With G0W0@ωB97X-D3(BJ)//ωB97X-D3(BJ), we obtain for gaseous AsFCl2 (name: dichlorofluoroarsine) (remark: not checked against measurements) an ionization energy of occupied level 9, counted from the highest, degenerate levels grouped of 20.6 eV, an ionization energy of occupied level 10, counted from the highest, degenerate levels grouped of 25.4 eV, an ionization energy of occupied level 11, counted from the highest, degenerate levels grouped of 26.7 eV and an ionization energy of occupied level 12, counted from the highest, degenerate levels grouped of 37.1 eV.